Computed values

When an In atom (bonded to 6 O; 3.84 Å from the defect) at interstitial H (charge +1; as a hydroxyl; nearest metals In at 2.5 Å, Zn at 2.6 Å, In at 2.6 Å, Zn at 2.7 Å and Zn at 2.8 Å) in amorphous In-Ga-Zn-O (In:Ga:Zn = 2:1:3) is calculated with DFT-r2SCAN (remark: such values missed their lab check, which had only other elements; a learned potential made the glass), the ¹¹⁵In NMR quadrupolar coupling parameter C_Q is 188 MHz and the EFG tensor asymmetry is 0.51.
When an O atom (bonded to 3 In; to 4 In without the defect; 1.56 Å from the defect) at interstitial H (charge -1; as a hydroxyl; nearest metals In at 2.5 Å, In at 2.5 Å, In at 2.6 Å, In at 2.8 Å and In at 3.2 Å) in amorphous indium-gallium oxide (3:1 In:Ga) is calculated with LAK on r²SCAN geometries (remark: such values missed their lab check; a learned potential made the glass; metals trap two of the electrons, and in HSE06 such forms are almost never as stable as charge +1; includes a lasting rearrangement of the glass; the sign means little, as η is near 1), the C_Q (e²qQ/h) of ¹⁷O is -1.95 MHz.
We ran rev-vdW-DF2 on the band of the N-H stretch of hydrogen-bonded NH bonded to two Si (one mode per cell) at the reacting site after the step N-H* + Si(nPr)(OMe)3 → N-Si(nPr)(OMe)2* + MeOH on β-Si3N4(0001) with 6.0 NH2 and 6.0 NH per nm² (1.5 nm² cell) (remark: the product may have lower forms) and found that its mean bond length ⟨r⟩ of the stretching bonds is 1.038 Å.
We ran HSE06//r²SCAN+rVV10 on the HF/α-MoO3(010) adsorption system (10.8 molecules nm⁻², initially clean surface) (1.29 nm² slab cell) (remark: a rebuilt layer, which a real surface needn't reach; the slab may be too thin) and found that its E_VBM − E_vac for the upper half of the slab is -9.15 eV and its E_LUMO − E_vac for the upper half of the slab is -5.51 eV.